Computed values

dehydrated amorphous SiO2 surface exposing strained silicon atoms and bearing 1.4 free OH groups per square nanometer, C atom (bonded to 2 H and 2 C; one of 2 alike) of intact adsorbed butanal, coverage 0.69 per nm² by HSE06 ΔSCF on r²SCAN+rVV10 geometries (remark: its lab check passed, but had no case like this; one small patch, and a learned potential made the glass; the surface is metastable, as it has a lower form; at best metastable, as a reacted form is lower) → EB(C 1s) (adsorbate-free surface E_vac = 0, calibrated to one experimental line) 291.99 eV